DFT results

| compound | space group | system | functional | result |
|---|---|---|---|---|
| tetragonal PtRhCo8 | P4/m, No. 83 | superlattice with 1/1 periodicity | DFT-r2SCAN | average DOS within approximately ±0.4 eV of the Fermi level 0.893 states/eV per atom; DOS spin polarization near EF -67.89 %; maximum spin magnetic moment on a single atom 1.933 μB |
| tetragonal Pt4CoNi | P4/nmm, No. 129 | superlattice with 2/2 periodicity | DFT-PBEsol | average DOS within approximately ±0.4 eV of the Fermi level 1.235 states/eV per atom; DOS spin polarization near EF -34.64 %; maximum spin magnetic moment on a single atom 1.969 μB; orbital contribution to the magnetic moment of the most magnetic element 0.052 μB; VRH shear modulus G 105.7 GPa; VRH Young's modulus 279.6 GPa |
| monoclinic HfTiWAl2Ga | Cm, No. 8 | superlattice with 1/1 periodicity | rSCAN | average DOS within approximately ±0.4 eV of the Fermi level 0.596 states/eV per atom |
| LaAuInGa2 | Imm2 | - | DFT-r2SCAN | average DOS within approximately ±0.4 eV of the Fermi level 0.289 states/eV per atom |
| rhombohedral Ta4Nb2Mo3W3 | R-3m, No. 166 | superlattice with 1/1 periodicity | HISS | average DOS within approximately ±0.4 eV of the Fermi level 0.415 states/eV per atom |
| monoclinic Ba2Au2GaSn | P21/c, No. 14 | superlattice with 2/2 periodicity | DFT-r2SCAN | average DOS within approximately ±0.4 eV of the Fermi level 0.587 states/eV per atom |
| monoclinic BaSrCaIn2Sb4 | P21/m, No. 11 | superlattice with 2/2 periodicity | rMS-RPBEl | average DOS within approximately ±0.4 eV of the Fermi level 0.217 states/eV per atom |
| Ba2Ir3Pt | R-3m | - | DFT-PBEsol | average DOS within approximately ±0.4 eV of the Fermi level 0.844 states/eV per atom |
| VW3 | Immm | - | DFT-PBEsol | average DOS within approximately ±0.4 eV of the Fermi level 0.456 states/eV per atom |
| orthorhombic TaAl2 | Pnma, No. 62 | - | LAK | average DOS within approximately ±0.4 eV of the Fermi level 0.350 states/eV per atom |
| HfW2N | P4/nmm | - | DFT-r2SCAN | average DOS within approximately ±0.4 eV of the Fermi level 0.446 states/eV per atom |
| cubic KRuO3 | Pm-3m, No. 221 | - | vdW-DF-C09 | average DOS within approximately ±0.4 eV of the Fermi level 0.755 states/eV per atom |